Simulation summary

adsorbate-free Ta (110) facet, surface Ta atom (bonded to 10 Ta, and to F and W of the adsorbate; level with the adsorbate-free surface's top heavy atom) beside reacted WF6 (split into F4W (on Ta) and 2 × F (on Ta)), adsorbate coverage of 0.81 per nm²
functional: RPBE ΔSCF on r²SCAN+rVV10 geometries
remark: its lab check passed, but had no case like this; other products may be lower
Ta 4f7/2 binding energy (referenced to the Fermi level, calibrated to one measured line): 22.08 eV
Ta 4f7/2 CLS relative to the substrate component: 0.51 eV

clean cubic TaN(100) in a distorted geometry, surface Ta atom (bonded to 5 N, and to Se of the adsorbate; 0.6 Å below the adsorbate-free surface's top heavy atom) beside reacted H2Se (split into HSe (on Ta) and H (on N)), adsorbate coverage of 0.65 per nm²
functional: RPBE ΔSCF on r²SCAN+rVV10 geometries
remark: its lab check passed, but had no case like this; the thin slab distorts; the surface is metastable, as it has a lower form; the slab is probably too thin, so it may be 0.4 eV off; its calibration, in a metal, may not carry over; other products may be lower
Ta 4f7/2 binding energy (referenced to the Fermi level, calibrated to one measured line): 23.67 eV